Computed values

hexagonal copper iron rhodium oxide Cu2FeRh3O7 [P63/mmc]
functional: r2SCAN+U
remark: the magnetic order is undecided
largest atom-resolved magnetic moment: 3.65 μ_B
magnetization: 0.00 T

orthorhombic iron palladium antimonide Fe2PdSb6 [Pnnm]
functional: r2SCAN+rVV10
largest atom-resolved magnetic moment: 1.39 μ_B
magnetization: 0.00 T
Fermi-level spin polarization magnitude: 0.00 %
energetic preference for ferromagnetism over the lowest-lying alternative ordering: -31 meV per magnetic atom

orthorhombic vanadium chromium gallium nitride V2Cr4Ga3N3 [Cmcm]
functional: DFT (r2SCAN)
largest atom-resolved magnetic moment: 2.40 μ_B
magnetization: 0.00 T
Fermi-level spin polarization magnitude: 0.00 %
energetic preference for ferromagnetism over the lowest-lying alternative ordering: -108 meV per magnetic atom

cubic Nb3Cu intermetallic [Pm-3n]
functional: DFT (r2SCAN)
remark: the magnetic order is undecided
largest atom-resolved magnetic moment: 0.10 μ_B
magnetization: 0.09 T
Fermi-level spin polarization magnitude: 3 %
energetic preference for ferromagnetism over the lowest-lying alternative ordering: 1 meV per magnetic atom

orthorhombic lanthanum manganese nitride La2MnN4 [Pnma]
functional: DFT (r2SCAN)
largest atom-resolved magnetic moment: 0.80 μ_B
magnetization: 0.12 T
Fermi-level spin polarization magnitude: 100 %
energetic preference for ferromagnetism over the lowest-lying alternative ordering: 20 meV per magnetic atom

tetragonal zirconium rhenium silicide ZrReSi [P4/nmm]
functional: DFT (r2SCAN)
remark: the magnetic order is undecided
largest atom-resolved magnetic moment: 0.20 μ_B
magnetization: 0.07 T
Fermi-level spin polarization magnitude: 3 %
energetic preference for ferromagnetism over the lowest-lying alternative ordering: 3 meV per magnetic atom

cubic manganese titanium germanide Mn2TiGe [Fm-3m]
functional: r2SCAN+rVV10
largest atom-resolved magnetic moment: 3.10 μ_B
magnetization: 1.00 T
Fermi-level spin polarization magnitude: 9 %

orthorhombic terbium iron silicide TbFeSi [Pnma]
functional: DFT (r2SCAN)
remark: 4f moments left out
largest atom-resolved magnetic moment: 2.63 μ_B
magnetization: 0.00 T
Fermi-level spin polarization magnitude: 0.00 %
energetic preference for ferromagnetism over the lowest-lying alternative ordering: -96 meV per magnetic atom
expt.: TbFeSi (PbFCl type, P4/nmm): saturation moment per atom 1.37 μB